{"compound": "niobium trialuminide (NbAl3)", "space_group": "I4/mmm, tetragonal", "system": "dissolved Si, rich limits set by the pure elements or spontaneous vacancies, ignoring other compounds", "method": "optB86b-vdW on r²SCAN geometries", "remark": "the same calculation in r2SCAN missed its lab check", "activation energy for Al-vacancy-mediated diffusion at equilibrium under Nb-rich conditions, referenced to the most stable site [eV]": 2.35, "Q (V_Al mechanism, equilibrium, Al-rich, from the most stable site) [eV]": 2.91}
{"compound": "rhodium aluminide (RhAl)", "space_group": "Pm-3m, cubic", "system": "dissolved Sc, rich limits set by the pure elements or spontaneous vacancies, ignoring other compounds", "method": "DFT (r2SCAN)", "remark": "this method missed its lab check", "activation energy for Al-vacancy-mediated diffusion at equilibrium under Rh-rich conditions, referenced to the most stable site [eV]": 2.23, "Q (V_Al mechanism, equilibrium, Al-rich, from the most stable site) [eV]": 4.01}